Calculated properties

Crystal; Symmetry; Functional; Energy of formation [eV per atom]
Y3Pt4In4; Immm; DFT-PBE; -0.86
monoclinic TlBaAcCuO5; #4; DFT-r2SCAN; -2.10
Li8CoO6; P63cm; DFT-r2SCAN; -1.86
hexagonal Cs2PbF6; #186; DFT-r2SCAN; -2.64